Simulation summary

- SrIrPd2Ga4 (space group R-3m): r2SCAN DOS(E_F) (with SOC) 0.46 per eV per atom
- Ta₃Zn₃C (space group No. 227): r2SCAN DOS(E_F) (with SOC) 0.32 per eV per atom, binding energy per atom relative to free atoms (SOC included) 5.34 eV/atom